crystal	space group	theory	enthalpy of formation [eV atom⁻¹]	lab value
Zn15SnGe8Si8As32	P-4	r2SCANh	-0.23	-
B6O17Si4	C2	r2SCAN+rVV10	-2.66	-
magnesium vanadium oxide MgVO3	Cmcm	r2SCAN+U	-2.75	-
LiLa2CoO6	P21/c	r²SCAN	-2.59	-
potassium copper oxide KCu6O8	I4/mmm	r²SCAN	-0.69	-
CoTcSi14N32	P-1	r²SCAN	-0.47	-
mercury chloride HgCl2	P4_2/mnm	r2SCAN+rVV10	-0.83	HgCl2 (Pnma): formation enthalpy -224.3 kJ/mol (298.15 K)
Ti-W compound Ti3W	Fm-3m	r²SCAN	0.06	-